trigonal As2Cd2O5 (P-3m1, No. 164) by MACE-MPA-0 (machine-learned potential) (remark: doubtful: it includes the strain energy of another functional's geometry) -> formation energy -0.92 eV/atom
tetragonal AlCo6W (P4/mmm, No. 123) by PET-OMat-S (machine-learned potential) -> formation energy -0.14 eV/atom
rhombohedral C4MoNbZr2 (R3m, No. 160) by PBE -> formation energy -0.60 eV/atom
Mo2SSe3, atomically thin sheet by LDA -> formation energy -0.78 eV/atom
orthorhombic AlB3N4 (Pmm2, No. 25) by MACE-MPA-0 (machine-learned potential) (remark: doubtful: it includes the strain energy of another functional's geometry) -> formation energy -0.89 eV/atom
cubic FeMgTm4 (F-43m, No. 216) by PBE -> formation energy -0.04 eV/atom
cubic In3N4Sc (Pm-3m, No. 221) by r2SCAN (remark: doubtful: it includes the strain energy of another functional's geometry) -> formation energy -0.44 eV/atom
orthorhombic Dy3EuSi6Zn5 (Cmc2_1, No. 36) by PBE+U -> formation energy -0.45 eV/atom
rock-salt GeC (Fm-3m) by PBE (remark: doubtful: it includes the strain energy of another functional's geometry) -> formation energy 1.22 eV/atom
monoclinic SSe3Zn4 (Cm, No. 8), Cm ordered phase, 46% dissimilar pairs by PBE+D3 -> formation energy -0.78 eV/atom
hexagonal AlC2GaHf4 (P-6m2, No. 187) by PBEsol -> formation energy -0.79 eV/atom
rhombohedral Be3SSe3Zn (R3m, No. 160) by PET-OMat-S (machine-learned potential) -> formation energy -0.80 eV/atom
tetragonal HfO6Pb2Sn (P4/mmm, No. 123) by MACE-MPA-0 (machine-learned potential) -> formation energy -2.11 eV/atom
monoclinic Al3As3In2Sb2 (Cm, No. 8) by r2SCAN (remark: doubtful: it includes the strain energy of another functional's geometry) -> formation energy -0.39 eV/atom
FeCoNi2Si8 (P4mm) by PET-OMat-S (machine-learned potential) -> formation energy -0.38 eV/atom
CuAu-I-type MnPt by LDA (remark: doubtful: it includes the strain energy of another functional's geometry) -> formation energy -0.14 eV/atom
trigonal HgNSbTi (P3m1, No. 156) by PBEsol (remark: doubtful: it includes the strain energy of another functional's geometry) -> formation energy 0.18 eV/atom
rhombohedral AsB2Sb (R3m, No. 160) by LDA (remark: doubtful: it includes the strain energy of another functional's geometry) -> formation energy 0.24 eV/atom
monoclinic AlAs4Ga2In (Cm, No. 8) by MACE-MPA-0 (machine-learned potential) -> formation energy -0.34 eV/atom
cubic CaCo2LaO6 (Fm-3m, No. 225) by r2SCAN (remark: doubtful: it includes the strain energy of another functional's geometry) -> formation energy -2.26 eV/atom
trigonal Pd2SSeTe2 (P3m1, No. 156), P3m1 ordered phase, 38% dissimilar pairs by PBE+D3(BJ) -> formation energy -0.32 eV/atom
rhombohedral Cr6Ge5P (R32, No. 155) by SevenNet-l3i5 (machine-learned potential) (remark: doubtful: it relaxed to a cell whose proportions differ from the given one's by over 8%) -> formation energy -0.01 eV/atom
Ga2PCl (Pmn21) by PET-OMat-S (machine-learned potential) (remark: doubtful: it includes the strain energy of another functional's geometry) -> formation energy -0.46 eV/atom
monoclinic N6Nb3Ti2V (Cm, No. 8) by PBE -> formation energy -1.25 eV/atom
rhombohedral CdSeTeZn (R3m, No. 160) by PBE -> formation energy -0.56 eV/atom
tetragonal AlNi2Sb (P4mm, No. 99) by PBE -> formation energy -0.21 eV/atom
monoclinic Co5Pd3 (C2/m, No. 12) by PET-OMat-S (machine-learned potential) -> formation energy 0.08 eV/atom
tetragonal BrClK2 (P4/mmm, No. 123) by revPBE (remark: doubtful: it includes the strain energy of another functional's geometry) -> formation energy -1.75 eV/atom
monoclinic PbSi5 (P2/m, No. 10) by PBE -> formation energy 0.21 eV/atom
tetragonal Co2Fe3Ni (P4/mmm, No. 123) by LDA (remark: doubtful: it includes the strain energy of another functional's geometry) -> formation energy 0.06 eV/atom
orthorhombic GaNi2Sb (Pmn2_1, No. 31) by vdW-DF-cx (remark: doubtful: it includes the strain energy of another functional's geometry) -> formation energy -0.20 eV/atom
tetragonal CSn (I-4m2, No. 119) by r2SCAN -> formation energy 1.26 eV/atom